Computed values

formula, space group, system, theory, remark, result
hexagonal C2N2V3Zr, "P-6m2, no. 187", -, DFT-PBEsol, -, DOS near E_F (about ±0.2 eV) 0.712 states/eV per atom; degree of spin polarisation around E_F 31.70 %; largest single-site spin moment (m_max) 0.452 Bohr magnetons
monoclinic Al3Li7, "C2/m, no. 12", in the unit cell of Ag7Al3, DFT (LDA), doubtful, DOS near E_F (about ±0.2 eV) 0.383 states/eV per atom